DFT results

We ran LDA on TaV3Pd4 (I4mm) (remark: doubtful: it includes the strain energy of another functional's geometry) and found that its energy of mixing from TaPd and VPd in the P4/nmm structure is 19.92 meV/atom.